Calculated properties

Compound	Case	Theory	Remark	Result
reaction RhO(Cp)* → Rh(Cp)* + O* on Rh(111)	-	harmonic transition-state theory on optB88-vdW//rev-vdW-DF2	the same calculation in rev-vdW-DF2 missed its lab check on barriers	log10 k_fwd (s⁻¹) at 200 °C 11.5; log10 k_fwd (s⁻¹) at 300 °C 11.8; log10 k_fwd (s⁻¹) at 400 °C 12.0; log10 of the reverse rate coefficient in s⁻¹ per surface site at 300 °C, for unit coverages of the reacting species 9.1
amorphous mixed oxide of indium, gallium and zinc in the atomic proportions 2:1:1	O atom (bonded to 1 In, 1 Ga and 2 Zn; 2.91 Å from the defect) at interstitial H (charge +1; as a hydroxyl; nearest metals Zn at 2.2 Å, Ga at 2.4 Å, Zn at 2.4 Å, In at 2.6 Å and In at 2.8 Å)	LAK on r²SCAN geometries	such values missed their lab check; a learned potential made the glass; the sign means little, as η is near 1	¹⁷O quadrupolar coupling constant C_Q 2.57 MHz
α-aluminum oxide	(C_Al + C_O) complex, charge +3, C1 symmetry, local vibrational mode: the 3rd highest of 4, shared by the defect's C and C	DFT (r2SCAN)	the structure may be metastable in r2SCAN	mode kinetic energy fraction on the defect C with the longer nearest-neighbor C–O distance 0.32; mode kinetic energy fraction on the defect C with the shorter nearest-neighbor C–O distance 0.28; fraction of the mode's kinetic energy on one O atom 1.42 Å from the defect C atom 0.11; fraction of the mode's kinetic energy on one O atom 1.38 Å from the defect C atom 0.09; fraction of the mode's kinetic energy on one O atom 1.48 Å from the defect C atom 0.07; fraction of the mode's kinetic energy on one O atom 1.52 Å from the defect C atom 0.03
amorphous mixed oxide of indium, gallium and zinc in the atomic proportions 1:3:2	O atom (neighbours Ga at 1.82 Å (which has 4 O), Ga at 1.87 Å (4 O), In at 2.15 Å (5 O)), pristine structure from quench run 7	LAK ΔSCF on r²SCAN geometries	not checked against measurements; a learned potential made the glass	oxygen 1s core-level binding energy minus its mean value in the film without defects 0.13 eV
the reaction SiClN(CH3)2* → N(CH3)2* + SiCl* on Ni/Si-terminated NiSi(111)	-	RPBE//rev-vdW-DF2	not checked against measurements; the surface itself rearranges	reaction energy at infinite separation of the adsorbed species -0.59 eV
H-covered Si(100)-p(2×1) with all dimers doubly occupied (one H per dimer Si)	O atom (in C5H3F6O2; bonded to C, and to Si of the surface; accepting an H bond from O) of reacted hexafluoroacetylacetone (enol) (turned into C5H3F6O2 (with H from the slab, on Si)), adsorbed at a surface density of 0.85 × 10¹⁴ per cm²	r²SCAN ΔSCF on r²SCAN+rVV10 geometries	not checked against measurements; other products may be lower	core-level O 1s binding-energy shift (relative to O bonded to C in gaseous Hhfac) -1.85 eV; initial-state part of the O 1s shift (relative to O bonded to C in gaseous Hhfac) -0.26 eV; final-state (screening) part of the O 1s shift (relative to O bonded to C in gaseous Hhfac) -1.59 eV
the gas-phase reaction CoI2 + SiH4 → CoHI + SiH3I	-	transition-state theory on PBE0-D3(BJ)	not checked against measurements; the saddle lies below the separated products; spin-orbit coupling is treated only roughly; oxidative addition wasn't searched	log10 k_eff (s⁻¹) per molecule at 100 Pa co-reactant pressure and 200 °C -3.6; log10 k_eff (s⁻¹) per molecule at 100 Pa co-reactant pressure and 300 °C -2.2; log10 k_eff (s⁻¹) per molecule at 100 Pa co-reactant pressure and 400 °C -1.3
Hf0.5Zr0.5O2 in the monoclinic P21/c phase with cation-site fractions of 6.25% La and 6.25% Y and a compensating O-site vacancy fraction of 3.12%	unstressed, disorder represented by a single Hf14Zr14La2Y2O62 quasirandom cell	DFT (PBEsol)	not checked against measurements	E − E_Pca2_1 -18.8 meV per formula unit
the gas-phase dissociative ionization e⁻ + IrF5 → IrF4 + F⁺ + 2 e⁻	-	PBE0-D3(BJ)//ωB97X-D3(BJ)	not checked against measurements; includes a large, rough spin-orbit shift	thermochemical threshold at 0 K 19.36 eV
bare Ir(111)	O atom (bonded to S, and to Ir of the surface) of intact adsorbed SO2, coverage 0.98 per nm²	RPBE ΔSCF on r²SCAN+rVV10 geometries	-	BE(O 1s) relative to the Fermi edge with single-line experimental calibration 530.29 eV
amorphous mixed oxide of indium, gallium and zinc in the atomic proportions 2:2:1	O atom (bonded to 1 In and 2 Ga at 1.82 to 2.24 Å), pristine structure from quench run 2	LAK on r²SCAN geometries	such values missed their lab check; a learned potential made the glass	¹⁷O quadrupolar coupling constant C_Q 4.20 MHz
amorphous In-Ga-Zn oxide (In:Ga:Zn = 3:1:1)	O atom (bonded to 4 In; 3.93 Å from the defect) at interstitial H (charge -1; as H on metal; nearest metals In at 1.8 Å, In at 2.2 Å, Ga at 2.9 Å, In at 3.0 Å and Zn at 3.7 Å)	HSE06 on r²SCAN geometries	such values missed their lab check; a learned potential made the glass; usually not the lowest form at this charge; includes a lasting rearrangement of the glass	¹⁷O quadrupolar coupling constant C_Q 1.59 MHz
OSG (SiCOH) with two methyl groups per three Si atoms (modeled as Si27C18O45H54)	reaction Si-CH3 + H2O → Si-OH + CH4 of one molecule with one Si-CH3 bond, lowest among the bonds of this kind examined	r²SCAN on r²SCAN+rVV10 geometries	the same calculation in r2SCAN+rVV10 missed its lab check on reaction energies; the glass is a bond-switching model	ΔEr (free gas + empty glass → reacted glass + free gaseous byproduct, < 0 if favorable) -1.44 eV
Al-doped Ge (Fd-3m, 8.1×10²⁰ cm⁻³, 1.85 at.% substitutional Al)	periodic arrangement of neutral dopant atoms, undoped bulk r2SCAN cell dimensions, without spin-orbit coupling, E_CBM evaluated at L	TASK on r²SCAN geometries	the same calculation in HSE06 missed its lab check	absorption-edge blueshift 0.709 eV; optical (conductivity) effective mass of holes 0.278 m_0; bare plasma energy 2.00 eV
ZB gallium arsenide	point defect Ni_Ga	r²SCAN with HSE06 band edges	such peaks were too low in GaN; this method missed its lab check on levels	PL peak position for radiative electron capture by the 0 charge state 0.72 eV
O-deficient site (V_O) with 2 F added, close to the a-Al2O3/a-InGaZn4O7 interface	d_int = 0.7 Å (in a-Al2O3, from interface #1)	hybrid DFT (HSE06)	one site in one model; includes a wider rearrangement of the stack; a lower structure may be missing; not checked against measurements	passivation energy gain relative to 2 free F atoms (positive = bound), for the Fermi level at EV in a-InGaZn4O7 3.99 eV; energy released on binding 2 free F atoms, for EF at mid-gap of amorphous InGaZn4O7 6.46 eV; total binding energy with respect to 2 isolated F atoms (positive = stable), Fermi level at the a-InGaZn4O7 conduction band edge 8.93 eV